Computed values

We ran GLLB-SC on rhombohedral SrAl$_{2}$ZrO$_{6}$ (R32) (pressurized to 12 GPa) and found that its calculated E$_{g}$ is 6.29 eV.